First-principles data

Crystal, Space group, Case, Theory, Remark, Result
GaN, -, "Ga vacancy next to substitutional S on the N site, charge +1, spin 3/2, about C3v symmetry, nucleus: N with 4 Ga at 1.94 to 1.96 Å, 2.98 Å from the atom with the most spin, mean of 6 alike", DD-PBE0 on HSE06 geometries, the ground state is unsure, isotropic hyperfine parameter A_iso of ¹⁴N 1.26 MHz; dipolar hyperfine coupling T of ¹⁴N (A∥ = A_iso + 2T) 0.74 MHz; ¹⁴N quadrupole coupling constant e²qQ/h -0.07 MHz; N↑ − N↓ in the atom's Voronoi cell 0.038 electrons
wurtzite AlN, P63mc, "Ga on Al's site next to a vacancy of Al, charge -1, spin 1, about C1 symmetry, nucleus: N with 2 Al at 1.86 Å and 1 Ga at 1.92 Å, 3.53 Å from the atom with the most spin", DD-PBE0 on HSE06 geometries, -, isotropic hyperfine parameter A_iso of ¹⁴N 16.4 MHz; dipolar hyperfine coupling T of ¹⁴N (A∥ = A_iso + 2T) 18.3 MHz; ¹⁴N quadrupole coupling constant e²qQ/h 4.89 MHz; N↑ − N↓ in the atom's Voronoi cell 0.802 electrons
c-BN, -, "substitutional Co on the B site, charge +1, spin 1/2, about Cs symmetry, nucleus: N with 4 B at 1.54 to 1.57 Å, 3.96 Å from the atom with the most spin", hybrid DFT (HSE06), -, isotropic hyperfine parameter A_iso of ¹⁴N 4.54 MHz; dipolar hyperfine coupling T of ¹⁴N (A∥ = A_iso + 2T) 1.01 MHz; ¹⁴N quadrupole coupling constant e²qQ/h -0.31 MHz; asymmetry parameter η 0.37; N↑ − N↓ in the atom's Voronoi cell 0.015 electrons; net s-electron spin within the atom's projector augmented-wave sphere 0.002 electrons
Si2N2O, Cmc21, "substitutional B on the Si site next to substitutional Al on the Si site, charge +1, spin 3/2, about C1 symmetry, nucleus: N with 1 B at 1.66 Å and 2 Si at 1.81 to 1.82 Å, 2.58 Å from the atom with the most spin", r2SCAN on HSE06 geometries, in a test radical the isotropic part was over 25% off the all-electron value, isotropic hyperfine parameter A_iso of ¹⁴N 16.3 MHz; dipolar hyperfine coupling T of ¹⁴N (A∥ = A_iso + 2T) 11.0 MHz